First-principles data

Formula	Space group	Functional	Calculated VBM–CBM gap [eV]
Sc2RuCo	P4/mmm, #123	LDA (VWN)	0.0